Calculated properties

Formula; Space group; Theory; Remark; Result; measured
hexagonal Ni₆Ge₂B; P6̄2m; r2SCAN; -; mean atomic volume 10.6 Å3/atom; -
CuHgAlI6; C2; r2SCAN+rVV10; -; "crystal density 4.65 g/cc; E_hull (compound itself excluded from the hull) 28 meV/atom; cohesion energy 2.39 eV per atom"; -
cubic TlUO₃; Pm3̄m; r2SCAN, quasi-harmonic to first order; -; "average linear CTE at room temperature (r2SCAN) 6.4 ×10⁻⁶ K⁻¹; r²SCAN mean coefficient of linear thermal expansion (CLTE) between 300 and 1000 K 7.0 ×10⁻⁶ K⁻¹; Grüneisen γ (300 K, r²SCAN) 1.24"; -
rhombohedral Li₇Sn; R3̄m; PBE; -; E_form -0.21 eV per atom; -
Zr3OsPt2Sn3; P-62m; PBE; -; "crystal density 11.17 g/cc; E_hull (compound itself excluded from the hull) 116 meV/atom; cohesion energy 5.99 eV per atom; density of states at the Fermi level 0.44 per eV per atom"; -
rhombohedral Be₁₁CP₆; R3; r2SCAN; -; E_form -0.27 eV per atom; -
triclinic Ni₃UO₆; P1̄; r2SCAN+rVV10; -; calculated VBM–CBM gap 1.12 eV; -
MgGaSe2Br; P-3m1; r2SCAN+rVV10; -; magnetic moment 0.00 μB per atom; -
monoclinic CsBiOF₂; C2/m; r2SCAN; -; magnetic moment 0.00 μB per atom; -
trigonal PbTa₂S₃; P3̄m1; r2SCAN+rVV10; -; "crystal density 9.42 g/cc; cohesion energy 5.72 eV per atom; density of states at the Fermi level 0.451 per eV per atom"; -
Na4Cu2Se3; I4/mmm; HSE06; -; calculated VBM–CBM gap 1.45 eV; -
LuNiO3; Pnma; r2SCAN+rVV10; -; magnetic moment 0.20 μB per atom; -
tetragonal BaFe₂O₄; I4̄; PBE; -; "crystal density 4.25 g/cc; E_hull (compound itself excluded from the hull) 42 meV/atom; cohesion energy 5.28 eV per atom"; BaFe2O4 (hexagonal, P63/mmc): density 4.78 g/cm³ (298 K, X-ray)
monoclinic OsPTe; P2₁/c; r2SCAN; -; calculated VBM–CBM gap 1.45 eV; -
trigonal Bi₂Th₃O₇Se₂; P3̄m1; r2SCAN; -; E_form -2.94 eV per atom; -
tetragonal CsNa₂Pb₂Cl₇; P4/mmm; G0W0 with the Wannier-Mott model (from r2SCAN); with the binding by the Wannier-Mott model; calculated optical band gap (G0W0-BSE) 3.82 eV; -
half-Heusler ZrPdSn; -; PBEsol; -; E_form -0.83 eV per atom; -
hexagonal LiSrCl₃; P6₃/m; r2SCAN+rVV10; -; E_form -2.47 eV per atom; -
cubic Ni₈Ir₆Be₁₅; Fm3̄m; the learned potential PET-OMATPES, at its own relaxed structure and not DFT's; -; "volume after relaxation with a machine learning potential 9.51 Å3/atom; formation energy from a machine learning potential at its own optimized geometries -0.402 eV per atom; MLIP energy above competing phases (MLIP-relaxed structures) 178 meV/atom"; -
tetragonal CuNiO₂; P4/mmm; r2SCAN+U; -; magnetic moment 0.00 μB per atom; -
Li2NiAlO4; C2/c; r2SCAN+U; -; "maximum local magnetic moment 0.99 μB; magnetisation μ0M 0.00 T; E(lowest non-FM order) − E(FM) -5 meV per magnetic atom"; -
trigonal LiVCl₃; P3̄m1; PBE; -; "maximum local magnetic moment 2.24 μB; magnetisation μ0M 0.00 T; E(lowest non-FM order) − E(FM) -3 meV per magnetic atom"; -
trigonal Mg₄Sb₂O₉; P3̄c1; the RPA on formation and cohesion (on PBEsol's orbitals); -; "formation energy in the random phase approximation -2.38 eV per atom; cohesive energy in the random-phase approximation 4.54 eV per atom"; -
Li4RaBaTe4; Cmmm; HSEsol; -; calculated VBM–CBM gap 1.98 eV; -
BiCdF6; P42/m; r2SCAN; -; mean atomic volume 13.4 Å3/atom; -
tetragonal Ca(BH₄)₂; P4₂/m; HSE06; -; calculated VBM–CBM gap 6.55 eV; -
Au2Al; Pnma; r2SCAN; -; mean atomic volume 17.0 Å3/atom; -
monoclinic Sn₂OF₂; C2/m; HSE06+D3; -; magnetic moment 0.00 μB per atom; -
orthorhombic K₄TlF₅; Immm; HSE06; -; calculated VBM–CBM gap 4.69 eV; -
PtSn4; Ccce; PBE; -; "shear modulus 28.8 GPa; elastic modulus (E) 74 GPa"; -
orthorhombic Cs₂RbAuGe₄; Pmmn; r2SCAN+rVV10; -; E_hull (compound itself excluded from the hull) 7 meV/atom; -
cubic Cs₂KScF₆; Fm3̄m; HSE06; -; mean atomic volume 19.9 Å3/atom; -